{"formula": "amorphous In-Ga-Zn oxide (In:Ga:Zn = 3:1:2)", "case": "O atom (bonded to 2 In and 2 Zn at 1.94 to 2.42 Å), defect-free, quenched sample 2", "xc": "r2SCAN with semicore states", "remark": "such values missed their lab check; a learned potential made the glass", "¹⁷O NMR quadrupolar coupling parameter C_Q [MHz]": -2.66}
{"formula": "the gas-phase ion-pair formation e⁻ + SnH3(NHMe) → SnH3⁻ + NHMe⁺ (rearranged) + e⁻", "xc": "PBE0-D3(BJ)//ωB97X-D3(BJ)", "remark": "not checked against measurements", "thermodynamic threshold energy at 0 K [eV]": 6.94}